Simulation summary

Cu2HPS4 (P1) by PBEsol -> Hill shear modulus 29.52 GPa, Young's modulus E in the Hill approximation 74.41 GPa, ν (Hill average) 0.260, polycrystalline P-wave velocity 4.973 km s⁻¹, polycrystalline transverse sound velocity 2.830 km s⁻¹, Debye temperature (elastic) 370.3 K
Cs2AsPS6 (Imm2) by HSE06 -> Hill shear modulus 3.40 GPa, Young's modulus E in the Hill approximation 8.81 GPa, mixing enthalpy with respect to Immm CsPS3 and Immm CsAsS3 1.094 meV/atom, ν (Hill average) 0.296, polycrystalline P-wave velocity 2.056 km s⁻¹, polycrystalline transverse sound velocity 1.106 km s⁻¹
Ba2SnPb3Te6 (Cm) by PET-MAD-S 1.6 (machine-learned potential) -> Hill shear modulus 20.36 GPa, Young's modulus E in the Hill approximation 51.53 GPa, frequency of the highest optical mode at Γ in the computed cell 123.3 cm-1, mixing enthalpy with respect to P-3m1 BaPb2Te3 and P-3m1 BaSn2Te3 1.448 meV/atom, ν (Hill average) 0.266, polycrystalline P-wave velocity 3.108 km s⁻¹
Cd2HgZn2Se5 (R3m) by Stillinger-Weber (force field) -> Hill shear modulus 27.19 GPa, Young's modulus E in the Hill approximation 70.64 GPa, elastic stiffness c11 105.4 GPa, elastic stiffness c12 42.51 GPa, elastic stiffness c13 35.32 GPa, elastic stiffness c33 91.71 GPa
stannite Cu2CdGeS4 by PET-OMat-S+D3(BJ) (machine-learned potential) -> Hill shear modulus 25.88 GPa, Young's modulus E in the Hill approximation 69.98 GPa, elastic stiffness c11 103.3 GPa, elastic stiffness c12 73.63 GPa, elastic stiffness c13 67.67 GPa, elastic stiffness c33 89.35 GPa
Cd3Zn2Se3S2 (Cm) by Stillinger-Weber (force field) -> Hill shear modulus 34.52 GPa, Young's modulus E in the Hill approximation 87.92 GPa, frequency of the highest optical mode at Γ in the computed cell 426.5 cm-1, ν (Hill average) 0.274, polycrystalline P-wave velocity 4.605 km s⁻¹, polycrystalline transverse sound velocity 2.571 km s⁻¹
Rb2VCl3F (Immm) by MACE-MPA-0 (machine-learned potential) (remark: not the ground state) -> Hill shear modulus 12.80 GPa, Young's modulus E in the Hill approximation 32.81 GPa, ν (Hill average) 0.281, polycrystalline P-wave velocity 3.686 km s⁻¹, polycrystalline transverse sound velocity 2.032 km s⁻¹, Debye temperature (elastic) 226.0 K
Cd3Al2GaAs3Se3 (Cm) by PET-OMat-S (machine-learned potential) -> Hill shear modulus 25.56 GPa, Young's modulus E in the Hill approximation 65.92 GPa, frequency of the highest optical mode at Γ in the computed cell 326.9 cm-1, mixing enthalpy with respect to R3m CdAlAsSe and R3m CdGaAsSe 0.632 meV/atom, ν (Hill average) 0.289, polycrystalline P-wave velocity 4.221 km s⁻¹